Computed values

* Mg_Si substitutional defect at the (110) twin boundary in MnP-type NiSi, Si-site substitution, d = 1.0 Å from the GB plane, GB area per solute 0.68 nm²: r2SCAN (remark: not checked against measurements) impurity segregation energy with respect to a substitutional lattice site in bulk NiSi (negative if bound) 0.35 eV